DFT results

Calculations on Ag8Zn2Ga (C2/m) with DFT (PBEsol) yield a density of states within about 0.4 eV of the Fermi level of 0.266 states/eV per atom. Calculations on Al(B) in Co2B (I4/mcm) (site fraction 1/8) with SOGGA11 yield a density of states within about 0.4 eV of the Fermi level of 1.160 states/eV per atom, a spin polarisation near the Fermi level of -45.88 %, a net spin moment of the cell of 14.26 μB and a largest spin moment on one atom of 0.989 μB. With AM05, we obtain for neutral Ti(i) in TiNbC (R3m) (supercell of 24 atoms) a density of states within about 0.4 eV of the Fermi level of 0.635 states/eV per atom. With rMS-RPBEl, we obtain for Ba2AuAg3Sn4 (P-4m2) a density of states within about 0.4 eV of the Fermi level of 0.469 states/eV per atom.